Simulation summary

Compound  System  Functional  Remark  Barrier to hop into a neighbouring Ni vacancy [eV]
Mo atom occupying an Ni site in amorphous Ni50Ta50  average over sites  RPBE on r2SCAN geometries  not checked against measurements; a learned potential made the glass; only 1 site gave a value; sites were chosen for an easy hop of the host's atom  2.05